DFT results

α-aluminium oxide, pair made of an Al-site vacancy and H in an interstitial position, charge -1, spin 1/2, about C1 symmetry, nucleus: H with 1 O at 0.98 Å, part of the defect, 2.49 Å from the atom with the most spin
functional: PBEsol on HSE06 geometries
isotropic ¹H HFCC a_iso: -0.01 MHz
¹H anisotropic hyperfine constant b (A∥ = a + 2b): 3.13 MHz
Voronoi atomic spin population ρ: 0.003 electrons

4H-carborundum in P6_3mc, pair made of substitutional B on the C site and H in an interstitial position, 4H polytype, charge -1, spin 1/2, on the quasi-cubic site of C, about Cs symmetry, nucleus: H with 1 B at 1.31 Å and 2 Si at 1.68 to 1.70 Å, part of the defect and with the most spin
functional: PBEsol on HSE06 geometries
remark: this charge is never the stable one
isotropic ¹H HFCC a_iso: 113 MHz
¹H anisotropic hyperfine constant b (A∥ = a + 2b): 5.42 MHz
Voronoi atomic spin population ρ: 0.119 electrons

monoclinic hafnium dioxide, pair made of substitutional Mg on the Hf site and H in an interstitial position, charge 0, spin 1/2, about C1 symmetry, nucleus: H with 1 O at 0.99 Å, 1 Mg at 2.09 Å and 1 Hf at 2.48 Å, part of the defect, 2.93 Å from the atom with the most spin
functional: r²SCAN on HSE06 geometries
remark: this charge is never the stable one
isotropic ¹H HFCC a_iso: -0.59 MHz
¹H anisotropic hyperfine constant b (A∥ = a + 2b): 2.19 MHz
Voronoi atomic spin population ρ: 0.000 electrons

C-type yttrium(III) oxide, H in an interstitial position, charge 0, spin 1/2, about C3 symmetry, nucleus: H with 6 O at 2.43 to 2.51 Å and 4 Y at 2.44 to 2.48 Å, part of the defect and with the most spin
functional: HSE06
remark: this charge is never the stable one
isotropic ¹H HFCC a_iso: 1135 MHz
¹H anisotropic hyperfine constant b (A∥ = a + 2b): 0.85 MHz
Voronoi atomic spin population ρ: 0.625 electrons
Ns↑ − Ns↓ in the atom's PAW sphere: 0.303 electrons

α-quartz SiO2 in P3221, vacancy of Si next to interstitial H, charge -2, spin 1/2, about C1 symmetry, nucleus: H with 1 O at 1.07 Å, part of the defect, 2.52 Å from the atom with the most spin
functional: r²SCAN on HSE06 geometries
isotropic ¹H HFCC a_iso: 0.29 MHz
¹H anisotropic hyperfine constant b (A∥ = a + 2b): 4.51 MHz
Voronoi atomic spin population ρ: 0.002 electrons

β-trisilicon tetranitride, pair made of substitutional P on the Si site and H in an interstitial position, charge +1, spin 1/2, about C1 symmetry, nucleus: H with 5 N at 2.41 to 2.75 Å and 3 Si at 2.66 to 2.70 Å, part of the defect and with the most spin
functional: DD-PBE0 on HSE06 geometries
remark: this charge is never the stable one
isotropic ¹H HFCC a_iso: 1377 MHz
¹H anisotropic hyperfine constant b (A∥ = a + 2b): 1.13 MHz
Voronoi atomic spin population ρ: 0.815 electrons

zincblende Si0.5Ge0.5, pair made of a Si-site vacancy and H in an interstitial position, an ordered alloy, charge -2, spin 1/2, about Cs symmetry, nucleus: H with 1 Ge at 1.54 Å, part of the defect, 2.69 Å from the atom with the most spin
functional: HSE06
isotropic ¹H HFCC a_iso: -0.88 MHz
¹H anisotropic hyperfine constant b (A∥ = a + 2b): -1.81 MHz
Voronoi atomic spin population ρ: 0.033 electrons

h-boron nitride in P6_3/mmc, pair made of H in an interstitial position and H in an interstitial position, at the measured lattice, charge +1, spin 1/2, about Cs symmetry, nucleus: H with 1 N at 1.03 Å, part of the defect, 3.1 Å from the atom with the most spin
functional: DD-PBE0 on HSE06 geometries
remark: this charge is never the stable one
isotropic ¹H HFCC a_iso: 21.9 MHz
¹H anisotropic hyperfine constant b (A∥ = a + 2b): 1.90 MHz
Voronoi atomic spin population ρ: 0.012 electrons

wurtzite gallium(III) nitride, pair made of substitutional Fe on the Ga site and H in an interstitial position, charge +1, spin 5/2, about C3v symmetry, nucleus: H with 1 N at 1.01 Å and 1 Fe at 2.04 Å, part of the defect, 2.04 Å from the atom with the most spin
functional: HSE06
isotropic ¹H HFCC a_iso: -2.18 MHz
¹H anisotropic hyperfine constant b (A∥ = a + 2b): 8.77 MHz
Voronoi atomic spin population ρ: 0.032 electrons
Ns↑ − Ns↓ in the atom's PAW sphere: -0.003 electrons
PAW-sphere p spin population of the atom: 0.004 electrons

orthorhombic disilicon dinitride oxide in Cmc2_1, pair made of substitutional P on the Si site and H in an interstitial position, charge +1, spin 1/2, about C1 symmetry, nucleus: H with 2 O at 2.40 to 2.44 Å and 2 N at 2.52 to 2.54 Å, part of the defect and with the most spin
functional: r²SCAN on HSE06 geometries
remark: this charge is never the stable one
isotropic ¹H HFCC a_iso: 1411 MHz
¹H anisotropic hyperfine constant b (A∥ = a + 2b): 0.70 MHz
Voronoi atomic spin population ρ: 0.839 electrons

diamond (carbon), pair made of substitutional N and H in an interstitial position, charge +1, spin 1/2, about C3v symmetry, nucleus: H with 1 N at 1.07 Å and 1 C at 1.20 Å, part of the defect, 1.2 Å from the atom with the most spin
functional: HSE06
isotropic ¹H HFCC a_iso: -26.1 MHz
¹H anisotropic hyperfine constant b (A∥ = a + 2b): 73.4 MHz
Voronoi atomic spin population ρ: 0.131 electrons
Ns↑ − Ns↓ in the atom's PAW sphere: -0.001 electrons
PAW-sphere p spin population of the atom: 0.056 electrons

diamond cubic elemental silicon in Fd-3m, pair made of substitutional Ag and H in an interstitial position, charge +1, spin 1/2, about C1 symmetry, nucleus: H with 1 Si at 1.55 Å and 1 Ag at 1.77 Å, part of the defect, 2.97 Å from the atom with the most spin
functional: PBEsol on HSE06 geometries
isotropic ¹H HFCC a_iso: -4.43 MHz
¹H anisotropic hyperfine constant b (A∥ = a + 2b): 2.14 MHz
Voronoi atomic spin population ρ: 0.023 electrons

rutile titania in P4_2/mnm, H in an interstitial position, charge 0, spin 1/2, about C1 symmetry, nucleus: H with 1 O at 0.98 Å and 1 Ti at 2.39 Å, part of the defect, 2.5 Å from the atom with the most spin
functional: PBEsol on HSE06 geometries
isotropic ¹H HFCC a_iso: 0.00 MHz
¹H anisotropic hyperfine constant b (A∥ = a + 2b): 1.90 MHz
Voronoi atomic spin population ρ: 0.001 electrons